Computed values

VASP (LDA) run on Hg knocked out of GaP at +1.5% strain finished: threshold displacement energy = 9.54 eV, return barrier = 0.0370 eV, defect-pair relaxation volume V_rel = -1.28 Å³